| Crystal | Space group | Theory | Formation enthalpy [eV/atom] | measured |
|---|---|---|---|---|
| ZrSrO<sub>3</sub> | P4mm | PBE | -3.26 | ZrSrO3 (Pnma): formation enthalpy -1767.3 kJ/mol (298 K) |
| NbZrS<sub>3</sub>Te | P3m1 | PBE+D3(BJ) | -1.10 | - |